Calculated properties

According to PET-OMAD-S (machine-learned potential), the (001) surface of CrB-type SrGe [Cmcm] (14.5 Å film) has a surface energy of 0.63 J/m². At the r2SCAN level, Ba3SrPt3 [R-3] shows an energy of formation of -0.78 eV per atom. At the TM level, YNi4Ga2Al [R-3m] shows a density of states within about 0.2 eV of the Fermi level of 0.486 states/eV per atom. According to GAM, V_Ti^× (12-fold site) in Ti3B2 [P4/mbm] (30-atom cell, B-rich growth conditions) has a defect formation energy of 2.41 eV. At the HISS level, the (10-10) surface plane of Sc3IrGa5 [P-62m] (22.8 Å thick film) shows a density of states within about 0.2 eV of the Fermi level of 0.292 states/eV per atom. According to rev-vdW-DF2, BaCaB4F16 [C2/m] has a volume of 11.9 Å³ per atom. At the RS-DDH level, Sn substituting for Al (site 4 of 5) in In3Al5N8 [Cm] (1 in 10) shows a theoretical gap between filled and empty levels of 0.000 eV. According to v2-sregTM, the (010) surface of IrPtGe2 [P21/m] (5.5 Å film) has a work function of 4.76 eV. According to r2SCAN, LaCuIn2 [Cmcm] has a volume of 23.6 Å³ per atom. At the r2SCAN+D3(BJ) level, Hf4Se5Te3 [P3m1] shows a lattice constant a of 3.824 Å and a lattice constant c of 25.73 Å. According to MS0, the (100) surface plane of ZrNb2N [P4/nmm] (4.9 Å thick film) has a work function of 3.36 eV. According to rev-vdW-DF2, a neutral Ti-on-Pt antisite in TiPtS4 [P-3m1] (24-atom cell) has a mean outward shift of the defect site's first shell of neighbours of 0.056 Å and a largest shift of a host atom of 0.201 Å. At the r2SCAN+rVV10 level, Mn15VB16 [P1] shows a density of states within about 0.4 eV of the Fermi level of 0.379 states/eV per atom, a spin polarisation near the Fermi level of 10.61 % and a largest spin moment on one atom of 2.371 μB. According to r2SCAN, V_W^× in WRh6Sn [P4/mmm] (periodic cell with 32 atoms) has a mean outward shift of the defect site's first shell of neighbours of 0.011 Å and a largest shift of a host atom of 0.040 Å. At the LDA level, Co_Cu in Cu3AsS4 [P-43m] (on 1 of 12 sublattice sites) (remark: doubtful) shows a net spin moment of the cell of 1.315 μB. At the r2SCAN level, a neutral Zn-on-Bi antisite in Pd6ZnBi [P4/mmm] (32-atom cell) shows a mean outward shift of the defect site's first shell of neighbours of -0.070 Å and a largest shift of a host atom of 0.105 Å. According to mTASK, the (110) surface plane of Ba2GeO2Te2 [P21/m] (9.3 Å thick film) has an ionization potential of 2.75 eV. At the PBEsol level, V_In^× (site 1 of 3) in YSc3In3N7 [Cm] (relative to the pure elements, supercell of 42 atoms) (remark: doubtful) shows a defect formation energy of 4.99 eV. According to HSE06, Co substituting for Pd in B19 TiPd [Pmma] (25% Co) has a density of states within about 0.4 eV of the Fermi level of 0.663 states/eV per atom. At the PBEsol level, P_S in Ta2NbIn2S6 [C2] (on 1 of 18 sublattice sites) shows a lattice constant a of 9.964 Å, a lattice constant b of 5.754 Å, a lattice constant c of 8.538 Å, a mean distance from the doped site to its 3 nearest neighbours of 2.492 Å and a change in volume per atom of 0.420 %. According to r2SCAN, vanadium substituting for Ta (site 2 of 3) in Ta5Nb2C7 [R-3m] (20% V doping) has a lattice constant a of 3.140 Å, a lattice constant c of 53.45 Å, a mean distance from the doped site to its 6 nearest neighbours of 2.155 Å and a change in volume per atom of -2.547 %. At the BEEF-vdW level, the (10-10) surface plane of Co5Ni [P-62m] (7.4 Å thick film) shows a work function of 4.54 eV. At the r2SCAN+rVV10 level, Ba_La in LaTi2Rh2 [I4/mmm] (on 1 of 5 sublattice sites) shows a density of states within about 0.4 eV of the Fermi level of 0.880 states/eV per atom. At the r2SCAN level, Nb_W (next to 5 S and 1 Te) in a sheet of W2S3Te (on 1 of 12 sublattice sites) shows a lattice constant a of 3.294 Å, a lattice constant b of 5.672 Å, a height between the outermost atoms of 3.501 Å, a mean distance from the doped site to its 6 nearest neighbours of 2.520 Å and a change in area per atom of 1.439 %.